Compound; Space group; System; Method; Remark; Result
monoclinic Ti4Co3Pt; C2/m, No. 12; -; PBEsol; doubtful: the cells may differ in a second way, such as a distortion that only some of them made, so their differences needn't come from the stated change; "spin polarisation near the Fermi level 1.37 %; largest spin moment on one atom 0.449 μB"
monoclinic TiAu4; C2/m, No. 12; Ru_Ti defect, 1 of 6 replaced; r2SCAN; -; spin polarisation near the Fermi level 10.46 %
tetragonal IrCoSi; P4/nmm, No. 129; Fe_Ir defect, 1 of 8 replaced; r2SCAN; -; "spin polarisation near the Fermi level -53.41 %; largest spin moment on one atom 2.737 μB"
tetragonal NiAl2O4; I41/amd, No. 141; Ta_Ni defect, 1 of 4 replaced; r2SCAN; -; "spin polarisation near the Fermi level -18.67 %; net spin moment of the cell 3 μB; largest spin moment on one atom 1.387 μB"
cubic Ba2CaRuO6(110) surface; Fm-3m, No. 225; 8.8 Å thick film; HSE06; not the ground state; "spin polarisation near the Fermi level 100 %; largest spin moment on one atom 1.846 μB"
orthorhombic VNbO4; Pmma, No. 51; neutral v_Nb defect, supercell size: 24 atoms; mBEEF; -; "spin polarisation near the Fermi level 98.80 %; net spin moment of the cell 3 μB; largest spin moment on one atom 1.111 μB"
monoclinic EuLaI4; C2/c, No. 15; Hf_Eu defect, 1 of 4 replaced; PBEsol; -; "spin polarisation near the Fermi level 33.35 %; net spin moment of the cell 22.95 μB; largest spin moment on one atom 6.934 μB"
orthorhombic ZrTa2MoS8; Pmm2, No. 25; -; rVV10; -; "spin polarisation near the Fermi level 11.19 %; shear modulus (Hill average) 23.88 GPa; Young's modulus (Hill average) 61.95 GPa; largest spin moment on one atom 0.302 μB; Poisson's ratio (Hill average) 0.297"